Computed values

Formula  System  Method  Remark  Mean Born dynamical charge of oxygen in the a direction [e]  Mean Born effective charge Z*bb of O [e]  Born effective charge along c averaged over all O ions [e]
Ruddlesden-Popper Sr5Ti4O13 with 1 La for Sr and 1 Na for Sr in 2 formula units  lowest arrangement found, stress-free, space group P1, the ideal Ruddlesden-Popper cell's axes a ≤ b  PBEsol on r2SCAN+rVV10 geometries  not checked against measurements  -3.08  -3.08  -2.79
8-formula-unit SrZrO3 perovskite supercell with 1 Mg substituted for Zr and 2 La for Sr  lowest-energy config. found, stress = 0, SG P1, pseudocubic a ≤ b ≤ c  PBEsol on r2SCAN+rVV10 geometries  not checked against measurements  -2.70  -2.74  -2.74
perovskite SrZrO3 with 1 Bi and 1 Li both substituting for Sr per 8 formula units  configuration: lowest-energy found, stress: none, space group: Pm, axes: pseudocubic (a ≤ b ≤ c)  PBEsol on r2SCAN+rVV10 geometries  not checked against measurements  -2.83  -2.78  -2.82
anatase TiO2 with 4 Mg for Ti and 8 Sb for Ti in 12 formula units  lowest arrangement found, stress-free, space group Cm, the ideal anatase cell's axes a ≤ b  PBEsol on r2SCAN+rVV10 geometries  not checked against measurements  -1.98  -1.91  -1.88
perovskite-type CaTiO3 containing 4 K on Ca sites and 4 Ta on Ti sites per 8 formula units  single quasirandom supercell with P1 symmetry at zero stress, pseudocubic axes a, b, c from shortest to longest  PBEsol on r2SCAN+rVV10 geometries  not checked against measurements  -3.13  -3.09  -3.02
rutile TiO2–GeO2 with (101) superlattice ordering  m = 3 and n = 1 cation layers, stress σ = 0, SG P21/c, parent rutile basis  PBEsol on r2SCAN+rVV10 geometries  not checked against measurements  -2.76  -2.81  -3.28